DFT results

| Compound | System | Theory | Remark | Solution energy (taking up bixbyite Gd2O3 and giving off monoclinic HfO2) [eV per Gd] | Change on doping in the vacuum-level step (face with the higher vacuum level before doping minus face with the lower vacuum level before doping) [eV] |
|---|---|---|---|---|---|
| m-Hf0.5Zr0.5O2 (001) slab in vacuum (P21/c, 6 cation layers) | 2×1 cell with Hf and Zr in alternating planes, unpassivated surfaces, 2 Gd replacing Hf and 1 O vacancy per 53-Å² cell, dopants in cation layer 2 counted from the side with the lower vacuum level before doping | r2SCAN on r2SCAN+rVV10 geometries | not checked against measurements; includes a lasting rearrangement of the host | 0.556 | 0.58 |